formula & symmetry & method & result \\
\hline
MgCo5(P2O7)4 & P-1 & hybrid DFT (HSE06) & calculated Eg (direct) 0.39 eV \\
RbNiUS4 & P21/m, #11 & DFT (r2SCAN) & principal EFG component Vzz at the Rb site 3.08 ×10²¹ V/m²; ηQ(Rb) 0.06; magnitude of e²qQ/h at the Rb site 9.96 MHz; highest ν_NQR(Rb) 4.98 MHz; principal EFG component Vzz at the Ni site 6.27 ×10²¹ V/m²; ηQ(Ni) 0.56 \\
Sc4ZnSnO & Cmcm, #63 & DFT (r2SCAN) & free-carrier plasma energy without interband screening 1.33 eV; smallest principal Drude plasma energy ħω_p 1.25 eV; lowest plasmon excitation energy 13.28 eV; absorptance averaged over the solar spectrum in the opaque limit 48 %; luminous transmittance of a 10 nm thick film 31 %; width of the hyperbolic region 0.00 eV \\
CeNp5S6 & C2/m, #12 & DFT (r2SCAN) & magnetic moment per atom 0.00 μB per atom \\